Simulation summary

Ti3Zn2Ga (space group P4/mmm), -1.5% biaxial strain in the (001) plane by DFT (r2SCAN) => lattice constant a 2.771 Å, lattice constant c 11.77 Å, density 6.319 g/cm³, mean distance to the nearest neighbour 2.769 Å, shortest distance from Ti to its first shell of neighbours 2.767 Å, longest distance from Ti to its first shell of neighbours 2.781 Å
hcp iridium by DFT (r2SCAN) => lattice constant a 2.735 Å, lattice constant c 4.432 Å, density 22.24 g/cm³, mean distance to the nearest neighbour 2.721 Å, mean distance from Ir to its 12 nearest neighbours 2.728 Å; vs observed: Ir (fcc, Fm-3m): density = 22420 kg/m³ (290 K)
Cs2PdCuCl6 (space group I4/mmm) by DFT (r2SCAN) => lattice constant a 7.138 Å, lattice constant c 10.08 Å, density 4.194 g/cm³, mean distance to the nearest neighbour 2.569 Å, mean distance from Cs to its 12 nearest neighbours 3.573 Å
ordered Mg0.5Zn0.5O (space group R3m), -1% biaxial strain in the (0001) plane by DFT (PBEsol) => lattice constant a 3.202 Å, lattice constant c 15.83 Å, density 4.314 g/cm³, mean distance to the nearest neighbour 1.962 Å, shortest distance from Mg to its first shell of neighbours 1.954 Å, longest distance from Mg to its first shell of neighbours 1.972 Å